DFT results

r2SCAN ΔSCF on r2SCAN+rVV10 geometries gives an O atom (bonded to H and C, and to Hf of the surface; donating an H bond to F) of intact adsorbed MeOH on amorphous HfO2 with 6.7 F atoms/nm² (coverage = 0.84/nm2) (remark: its lab check passed, but had no case like this; one small patch, and a learned potential made the glass; the surface is metastable, as it has a lower form; a bond of the surface opens) an O 1s binding energy (referenced to the vacuum level of the adsorbate-free surface, calibrated to one measured line) of 539.54 eV, an O 1s binding energy shift relative to the substrate peak of 3.91 eV, an O 1s BE shift from the substrate line (initial-state part only) of 2.10 eV and an O 1s final-state shift vs. the substrate line of 1.81 eV.
r2SCAN ΔSCF on r2SCAN+rVV10 geometries gives an O atom (in C3H7O2V; bonded to V) of the adsorbed product of the step O-VO(OiPr)2* + H → O-VO(OiPr)* + iPrOH (earlier: VO(OiPr)3 binds at O-H and loses OiPr as iPrOH) on α-cristobalite SiO2(101) with 4.9 Q³ silanols/nm² (coverage = 0.61/nm2) (remark: its lab check passed, but had no case like this; the product may have lower forms) an O 1s binding energy (referenced to the vacuum level of the adsorbate-free surface, calibrated to one measured line) of 536.16 eV, an O 1s binding energy shift relative to the substrate peak of -1.81 eV, an O 1s BE shift from the substrate line (initial-state part only) of -0.66 eV and an O 1s final-state shift vs. the substrate line of -1.15 eV.